Simulation summary

| formula | symmetry | theory | result |
|---|---|---|---|
| Al3ClGe3Li4O12 sodalite | - | r2SCAN | per-axis rms displacement of Li atoms from equilibrium at 298 K 0.123 angstrom; per-axis rms displacement of Al atoms from equilibrium at 298 K 0.081 angstrom; per-axis rms displacement of Ge atoms from equilibrium at 298 K 0.078 angstrom; per-axis rms displacement of O atoms from equilibrium at 298 K 0.095 angstrom; per-axis rms displacement of Cl atoms from equilibrium at 298 K 0.141 angstrom |
| monoclinic FeLa4OS6 | #8 | r2SCAN | per-axis rms displacement of La atoms from equilibrium at 298 K 0.107 angstrom; per-axis rms displacement of Fe atoms from equilibrium at 298 K 0.112 angstrom; per-axis rms displacement of O atoms from equilibrium at 298 K 0.093 angstrom; per-axis rms displacement of S atoms from equilibrium at 298 K 0.109 angstrom |
| chalcopyrite CdSb2Si | - | r2SCAN+rVV10 | per-axis rms displacement of Cd atoms from equilibrium at 298 K 0.141 angstrom; per-axis rms displacement of Si atoms from equilibrium at 298 K 0.107 angstrom; per-axis rms displacement of Sb atoms from equilibrium at 298 K 0.113 angstrom |
| MnF4 | I41/a | r2SCAN+U | per-axis rms displacement of Mn atoms from equilibrium at 298 K 0.091 angstrom; per-axis rms displacement of F atoms from equilibrium at 298 K 0.122 angstrom |
| Ba2TaVO6 | I4/mmm | r2SCAN+U | per-axis rms displacement of Ba atoms from equilibrium at 298 K 0.071 angstrom; per-axis rms displacement of Ta atoms from equilibrium at 298 K 0.051 angstrom; per-axis rms displacement of V atoms from equilibrium at 298 K 0.056 angstrom; per-axis rms displacement of O atoms from equilibrium at 298 K 0.076 angstrom |
| orthorhombic Li2Si2O5 (lithium disilicate) | #37 | r2SCAN | per-axis rms displacement of Li atoms from equilibrium at 298 K 0.106 angstrom; per-axis rms displacement of Si atoms from equilibrium at 298 K 0.069 angstrom; per-axis rms displacement of O atoms from equilibrium at 298 K 0.094 angstrom |
| CoSbS3 | Pnma | r2SCAN | per-axis rms displacement of Co atoms from equilibrium at 298 K 0.075 angstrom; per-axis rms displacement of Sb atoms from equilibrium at 298 K 0.120 angstrom; per-axis rms displacement of S atoms from equilibrium at 298 K 0.090 angstrom |
| monoclinic LiO12P4Sm | #15 | r2SCAN | per-axis rms displacement of Li atoms from equilibrium at 298 K 0.114 angstrom; per-axis rms displacement of Sm atoms from equilibrium at 298 K 0.074 angstrom; per-axis rms displacement of P atoms from equilibrium at 298 K 0.076 angstrom; per-axis rms displacement of O atoms from equilibrium at 298 K 0.101 angstrom |
| Be2PN3 | Cmc21 | r2SCAN | per-axis rms displacement of Be atoms from equilibrium at 298 K 0.065 angstrom; per-axis rms displacement of P atoms from equilibrium at 298 K 0.044 angstrom; per-axis rms displacement of N atoms from equilibrium at 298 K 0.053 angstrom |
| triclinic CuF6Ru | #2 | r2SCAN | per-axis rms displacement of Cu atoms from equilibrium at 298 K 0.095 angstrom; per-axis rms displacement of Ru atoms from equilibrium at 298 K 0.085 angstrom; per-axis rms displacement of F atoms from equilibrium at 298 K 0.118 angstrom |
| 1T-hafnium ditelluride | #164 | r2SCAN+rVV10 | per-axis rms displacement of Hf atoms from equilibrium at 298 K 0.097 angstrom; per-axis rms displacement of Te atoms from equilibrium at 298 K 0.090 angstrom |
| Hf3TiN4 | R-3m | r2SCAN | per-axis rms displacement of Hf atoms from equilibrium at 298 K 0.052 angstrom; per-axis rms displacement of Ti atoms from equilibrium at 298 K 0.065 angstrom; per-axis rms displacement of N atoms from equilibrium at 298 K 0.060 angstrom |